DFT-r2SCAN gives LaPdCuSi2 [I-4m2] a rigidity modulus of 65.1 GPa, a modulus of elasticity of 166 GPa, a Poisson's coefficient ν of 0.27, a ρ_calc of 6.84 g/cm³, a bulk modulus of 121 GPa and a Ranganathan–Ostoja-Starzewski anisotropy index of 0.17.

DFT-r2SCAN predicts that LaAuAl5 [P4/mmm] has a rigidity modulus of 51.1 GPa, a modulus of elasticity of 126 GPa, a Poisson's coefficient ν of 0.24, a ρ_calc of 5.56 g/cm³, a bulk modulus of 79.6 GPa and a Ranganathan–Ostoja-Starzewski anisotropy index of 0.27.

r2SCAN+rVV10 predicts that Pd(NO3)2·2H2O [P21/c, no. 14] has a rigidity modulus of 12.1 GPa, a modulus of elasticity of 31.6 GPa, a Poisson's coefficient ν of 0.31, a ρ_calc of 3.03 g/cm³, a bulk modulus of 24.5 GPa and a Ranganathan–Ostoja-Starzewski anisotropy index of 2.7.

DFT-r2SCAN predicts that intermetallic Pd6AgZn [C2/m, no. 12] has a rigidity modulus of 46.9 GPa, a modulus of elasticity of 129 GPa, a Poisson's coefficient ν of 0.37, a ρ_calc of 11.2 g/cm³, a bulk modulus of 165 GPa and a Ranganathan–Ostoja-Starzewski anisotropy index of 1.3.